r2SCAN-D4//ωB97X-D3(BJ) gives the gas-phase dissociative ionization e⁻ + GeMe3Cl → GeMe2Cl + CH3⁺ + 2 e⁻ (remark: not checked against measurements) a thermochemical threshold energy at 0 K of 13.28 eV.
r2SCAN+rVV10 predicts that one Ne atom on free-standing pristine monolayer 1T-PtSe2 (remark: bonds of the sheet break open; may not be converged) has a zero-point correction to the energy relative to the free gas (at the transition state for passing through) of 0.037 eV.
r²SCAN predicts that substitutional Cu in diamond-cubic germanium (Fd3̄m) (expt. lattice, Q = -3) has a Bader charge of Ge (mean over 4 atoms 2.3 Å from the defect's centre) of 0.06 e, a Bader charge of Ge (mean over 3 atoms 3.9 Å from the defect's centre) of -0.01 e and a Bader charge of Ge (mean over 9 atoms 4.0 Å from the defect's centre) of -0.02 e.
harmonic transition-state theory on RPBE//rev-vdW-DF2 predicts that the splitting of surface-bound CH₃C(CH₂)(CH₃)N into surface-bound CH₃C(CH₂)CH₃ and one nitrogen adatom on the (001) face of beta-Mo₂N terminated by molybdenum and nitrogen has a log10 of the forward rate constant in s⁻¹ (200 °C) of 6.4, a log10 of the forward rate constant in s⁻¹ (300 °C) of 7.8, a log10 of the forward rate constant in s⁻¹ (400 °C) of 8.7 and a log10 of the backward rate constant in s⁻¹ (300 °C, per site at unit coverages) of 4.2.
GGA-PBEsol predicts that GaN (wurtzite), Gd content 8.33% of cation sites ((0001)-oriented film at 0% biaxial strain, single Ga₄₄Gd₄N₄₈ special quasirandom structure) (remark: the same calculation in r2SCAN+rVV10 missed its lab check) has an optical permittivity perpendicular to c of 6.15 and an optical permittivity along c of 6.32.
HSE gives amorphous indium gallium zinc oxide (In:Ga:Zn = 3:2:1 in atomic ratio) with interstitial oxygen (at a site where it rests at charge 0 as a peroxide ion, with O bonded to Ga at 1.97 Å, Ga at 2.02 Å, Zn at 2.15 Å, and O bonded to In at 2.18 Å, Zn at 2.24 Å) (remark: a learned potential made the glass; not checked against measurements, and a related check on crystals missed; a single hole may be bound too weakly; one site in one model) a transition level below conduction band (0/-1) of 0.15 eV, a transition level below conduction band (-1/-2) of 1.21 eV, a transition level above valence band (0/-1) of 2.24 eV and a transition level above valence band (-1/-2) of 1.17 eV.
ωB97M-V//PBE0-D3(BJ) predicts that the gas-phase reaction BCl2(OH) → BCl(OH) + Cl (remark: not checked against measurements) has a bond dissociation enthalpy at 298 K of 509.3 kJ/mol, a Gibbs energy of reaction at 298 K and 1 bar of 469 kJ/mol, a Gibbs energy of reaction at 500 K and 1 bar of 441 kJ/mol and a Gibbs energy of reaction at 700 K and 1 bar of 413 kJ/mol.
PBEsol (partly with r2SCAN force constants) + T-matrix gives Ni on Al's site in wurtzite AlN (P63mc) (neutral, 3 unpaired electrons) (remark: not checked against measurements; leaves out scattering by the defect's spin or reorientation) a resonant phonon-scattering frequency of 5.0 THz.
RPBE gives Si-site Cl at the commensurate tetragonal WSi₂(110)/TiN(111) heterointerface, N-terminated on the TiN side (interfacial solute density of one atom per 0.71 nm², 4:9 surface cells in coincidence at 0.2°, TiN side strained by 1.2% and 0.4%) (remark: the same calculation in r2SCAN missed its lab check; an idealized interface, with no sites tried inside the TiN) a Rice-Wang change in the work of separation per solute atom (negative if embrittling) (solute on the TiN fracture surface) of -1.40 eV.
scalar-relativistic r2SCAN gives an isolated pair of neutral Zn and Cs atoms (lowest electronic state found, the interaction energy over the bare nuclei's repulsion) (remark: not checked against measurements) a screening function (3.5 Å apart) of -2.66e-06 and a screening function (3.75 Å apart) of -1.34e-05.
transition-state theory on rev-vdW-DF2//r2SCAN+rVV10 predicts that the reaction O-[C8H11O2Si]* + HfCl4 → O-HfCl3* + [C8H11O2Si]Cl at a full inhibitor layer of trimethoxy(phenyl)silane (bound by SiPh(OMe)3 + H* → SiC8H11O2* + CH4O; 2.1 per nm²) on amorphous SiO2 with 4.1 OH per nm² (1.45 nm² cell, gas at 10 Pa) (remark: not checked against measurements; one patch of a glass that a learned potential made; the slab has a lower form; with estimated vibrations) has a log10 of the net rate per site in s⁻¹, ignoring competing reactions (150 °C) of -18.3, a log10 of the net rate per site in s⁻¹, ignoring competing reactions (250 °C) of -15.1 and a log10 of the net rate per site in s⁻¹, ignoring competing reactions (350 °C) of -13.0.
ωB97M-V/SMD//B3LYP-D4 predicts that the second transition state in the aqueous oxidation of the Si-H bond of Si(OSiH3)(SiH3)2-H (a cluster model of silicon's native oxide) by HO2⁻ (3 further explicit waters, etchant at 1 mol/L, multistep oxidation; at this point: H-O forms, Si-H breaks and O-O breaks) (remark: probably too high, as this functional overestimates saddles with a long O-O bond) has a Si-H Wiberg bond order (bond to the leaving group) of 0.50, an intrinsic atomic orbital charge on the central Si of 0.86 e and an intrinsic atomic orbital charge on the leaving H of -0.17 e.